First-principles data

With LAK on r²SCAN geometries, we obtain for an O atom (bonded to 1 In and 3 Zn; 3.77 Å from the defect) at interstitial H (charge +1; as a hydroxyl; nearest metals Zn at 2.3 Å, Zn at 2.4 Å, Zn at 2.5 Å, Ga at 2.8 Å and Zn at 2.8 Å) in a-In–Ga–Zn–O with cation ratio In:Ga:Zn = 1:3:6 (remark: such values missed their lab check; a learned potential made the glass) a nuclear quadrupole coupling constant C_Q of ¹⁷O of 4.41 MHz.
Calculations on an O atom (bonded to 3 In; to 3 In and 1 Zn without the defect; 3.95 Å from the defect) at interstitial H (charge -1; as a hydroxyl; nearest metals Zn at 2.3 Å, Zn at 2.4 Å, Zn at 2.4 Å, In at 2.7 Å and Zn at 2.8 Å) in amorphous InZnO_x (In/Zn = 1/3) with LAK on r²SCAN geometries (remark: such values missed their lab check; a learned potential made the glass; it may ionize in a larger cell; metals trap two of the electrons, and in HSE06 such forms are almost never as stable as charge +1; includes a lasting rearrangement of the glass) yield a nuclear quadrupole coupling constant C_Q of ¹⁷O of -2.65 MHz.
With r²SCAN with semicore states, we obtain for an O atom (bonded to 1 Ga and 2 Zn at 1.85 to 1.93 Å) in amorphous GaZnO_x (Ga/Zn = 1/5) (melt-quench model no. 6, without defects) (remark: such values missed their lab check; a learned potential made the glass) a nuclear quadrupole coupling constant C_Q of ¹⁷O of 3.39 MHz.
With LAK on r²SCAN geometries, we obtain for an O atom (bonded to 2 In and 1 Ga at 1.83 to 2.22 Å) in a-In–Ga–Zn–O with cation ratio In:Ga:Zn = 2:1:2 (melt-quench model no. 5, without defects) (remark: such values missed their lab check; a learned potential made the glass) a nuclear quadrupole coupling constant C_Q of ¹⁷O of 4.50 MHz.
With r²SCAN with semicore states, we obtain for an O atom (bonded to 2 Ga and 1 Zn at 1.83 to 2.03 Å) in amorphous Ga-Zn oxide (Ga:Zn = 5:1) (defect-free, quenched sample 3) (remark: such values missed their lab check; a learned potential made the glass) a nuclear quadrupole coupling constant C_Q of ¹⁷O of 5.73 MHz.
Calculations on an O atom (bonded to 2 In and 2 Zn; 2.48 Å from the defect) at an O vacancy holding two H (charge 0; as two H on metals; the missing O was bonded to 1 In and 3 Zn; nearest metals Zn at 1.8 Å, In at 1.9 Å, Zn at 2.0 Å, Zn at 3.2 Å and Zn at 3.2 Å) in amorphous InGaZnO4 with a low mass density of 4.75 g cm⁻³ with LAK on r²SCAN geometries (remark: such values missed their lab check; a learned potential made the glass; includes a lasting rearrangement of the glass) yield a nuclear quadrupole coupling constant C_Q of ¹⁷O of -2.16 MHz.
With LAK on r²SCAN geometries, we obtain for an O atom (bonded to 3 Ga at 1.84 to 1.89 Å) in amorphous InGaO_x (In/Ga = 1/2) (melt-quench model no. 6, without defects) (remark: such values missed their lab check; a learned potential made the glass) a nuclear quadrupole coupling constant C_Q of ¹⁷O of 4.80 MHz.
With LAK on r²SCAN geometries, we obtain for an O atom (bonded to 2 In and 1 Zn; 2.38 Å from the defect) at an O vacancy (charge +2; the missing O was bonded to 1 Ga and 3 Zn; nearest metals Zn at 2.4 Å, Zn at 2.5 Å, Zn at 2.6 Å, Ga at 2.7 Å and In at 3.1 Å) in amorphous In-Ga-Zn oxide (In:Ga:Zn = 3:2:1) (remark: such values missed their lab check; a learned potential made the glass) a nuclear quadrupole coupling constant C_Q of ¹⁷O of 4.87 MHz.